At the harmonic transition-state theory on r²SCAN+rVV10//rev-vdW-DF2 level, the reaction MoCp2Cl2* + Al* → MoCp2Cl* + AlCl* on Mo(110) precovered with 14.3 Al per nm² (1.75 nm² cell) (remark: the same calculation in rev-vdW-DF2 missed its lab check on clean surfaces' barriers; the barrier may be too high, as the path starts above the reactants' lowest state; a lower path, on which other bonds change too, may exist; may be too fast, as any rise to the separated fragments isn't counted) shows a common logarithm of the rate constant of the forward reaction in s⁻¹ per site, at 200 °C and unit coverages of 3.6, a common logarithm of the rate constant of the forward reaction in s⁻¹ per site, at 300 °C and unit coverages of 4.8 and a common logarithm of the rate constant of the forward reaction in s⁻¹ per site, at 400 °C and unit coverages of 5.7.
According to r²SCAN on HSE06 geometries, a pair made of a substitutional In impurity at the Ga site and a substitutional Mg impurity at the Ga site in beta-Ga2O3 (charge 0, spin 1/2, on the Ga site with 6 O at a mean 2.00 Å and the Ga site with 6 O at a mean 2.00 Å, about C1 symmetry, nucleus: O with 3 Ga at 1.84 to 1.96 Å, 3.05 Å from the atom with the most spin) (remark: in a test radical the isotropic part was over 25% off the all-electron value) has an isotropic hyperfine parameter a for ¹⁷O of -6.19 MHz and an axial component of the ¹⁷O hyperfine tensor, (A∥ − A_iso)/2 of -6.26 MHz.
According to PBE0-D3(BJ) on r²SCAN+rVV10 geometries, one N2 molecule in amorphous Al3O3N (at one cell's lowest site, centred 2.15 Å from the nearest atom of the undisturbed glass, closest contact N to Al 2.36 Å) (remark: not checked against measurements; a learned potential made the glass; for the intact gas, which may also react with the glass) has an energy of solution from the gas phase (negative if energetically favourable) of 2.11 eV.
According to r2SCAN, an In atom (bonded to 5 O; 3.61 Å from the defect) at an O vacancy (charge 0; the missing O was bonded to 3 Ga; nearest metals Ga at 1.5 Å, Ga at 1.6 Å, Ga at 2.4 Å, In at 3.4 Å and Ga at 3.4 Å) in amorphous oxide of In and Ga in the atomic ratio 1:1 (remark: not checked against measurements; a learned potential made the glass; with the core hole its sign may differ) has an initial-state indium 1s core-electron binding energy minus its mean value in the film without defects of 0.05 eV and an initial-state chemical shift of the In 1s XPS binding energy from the same atom's defect-free value of 0.12 eV.
At the r2SCAN level, Al on Si's site next to interstitial H in alpha-quartz SiO2 (P3221) (net spin 0 μB at charge 0 and 1 μB at charge -1) (remark: one charge is never the lowest (negative U); such energies were too low in their lab check) shows a vertical defect-to-conduction-band transition energy, initial charge -1 of 5.70 eV and a vertical emission energy for radiative capture of a hole by the defect in charge state -1 of 0.91 eV.
At the RPBE//r²SCAN+rVV10 level, the reaction HF(g) → F(surface) + 1/2 H2(g) on Rh(111) surface carrying 1.3 adsorbed fluorine atoms per nm², with no termination before adsorption (0.75 nm² cell) (remark: r2SCAN+rVV10 missed its lab check; its electronic state is in doubt; r2SCAN+rVV10's magnetism here may be an artefact) shows a mean energy change of the reaction on going from zero to this coverage of 0.49 eV.
According to HISS, a missing arsenic atom near the interface of In0.5Al0.5As coherently grown on In0.5Ga0.5As(001) (9.5 Å into the In0.5Ga0.5As from interface 2, at a site bonded to 2 Ga + 2 In) (remark: one site in one model; the defect moves or rebonds away from this site; not converged with the cell's size; the same calculation in HSE06 missed its lab check) has a spacing of the (q/q−1) and (q+1/q) charge transition levels, U_eff = ε(q/q−1) − ε(q+1/q), at q = -2 of -0.27 eV.
According to r²SCAN-D4//rev-vdW-DF2, solid Os(C5H4Br)(C5H5) (C5H4Br has SMILES Brc1ccc[cH-]1) (molecular crystal, space group P21/m, 2 formula units per primitive cell, hypothetical packing copied from the Ru analogue) (remark: the same calculation in rev-vdW-DF2 missed its lab check on differences between like compounds; melting and decomposition are ignored; this method overstates metal-organics' vapor pressures, on average over tenfold) has a log10 of the vapor pressure in Pa at 25 °C of 0.7, a log10 of the vapor pressure in Pa at 50 °C of 1.9, a log10 of the vapor pressure in Pa at 100 °C of 3.7, a log10 of the vapor pressure in Pa at 150 °C of 5.1 and a sublimation temperature at 1 Torr vapor pressure of 329 K.
According to HSE06 on r²SCAN+rVV10 geometries, Ti-doped monoclinic Hf0.5Zr0.5O2 (P21/c) with 12.5% of cation sites substituted (clamped to the polar phase's (111) plane at +2% biaxial strain, in its own lowest orientation, one quasi-random Hf14Zr14Ti4O64 cell) (remark: not checked against measurements) has a highest occupied level relative to that of the polar Pca2_1 film, aligned at the anions of -0.07 eV and an anion-aligned conduction band edge, with the polar Pca21 film's conduction band edge as zero of 0.05 eV.
At the r²SCAN-D4/SMD//B3LYP-D4 level, the aqueous cleavage of the Ta-O bond of TaO(OH)2-OTaO(OH)2 (a cluster model of Ta2O5) by HF2⁻ (no further explicit waters, etchant at 1 mol/L, a path on which the metal first binds the new group) (remark: this method missed its lab check; includes the metal's uptake of water; the metal may hold too few waters; with so few waters the separated reactants lie too high, so the etchant seems too reactive; forms with a further bridge, which can be much lower, were left out) shows a ΔG of the reactant complex vs. separated reactants (25 °C) of -8.8 kJ mol⁻¹, a G(TS1) − G(separated reactants) for Ta–F bond formation with H transfer at 25 °C of 0.8 kJ mol⁻¹, a Gibbs free energy at 25 °C of intermediate Int1 (after the metal binds a new ligand other than water, before bond cleavage) referenced to the infinitely separated reactants of -58.8 kJ mol⁻¹, a G(INT2) − G(separated reactants) at 25 °C (bond intact, new non-aqua ligand on the metal) of -114.3 kJ mol⁻¹ and a Gibbs free energy of the product complex relative to the separated reactants at 25 °C of -69.7 kJ mol⁻¹.
At the optB88-vdW//rev-vdW-DF2 level, the reaction Al(CH3)2(Cp)* → Al(CH3)2* + (Cp)* on Al-terminated NiAl(100) (remark: the same calculation in rev-vdW-DF2 missed its lab check; an adsorbate's ring lies on the surface, and has nearly left its metal; no saddle was found on the path) shows an energy barrier of the proposed pathway from the adsorbed reactant of 0.19 eV.
At the HSE06 level, F on O's site next to La on Zr's site in ZrSiO4 (I41/amd) (charge -1, spin 1/2, about Cs symmetry, nucleus: O with 1 Si at 1.61 Å and 2 Zr at 2.18 to 2.21 Å, 2.21 Å from the atom with the most spin, mean of 2 alike) (remark: this charge is never the stable one) shows a Np↑ − Np↓ in the atom's PAW sphere of 0.002 electrons.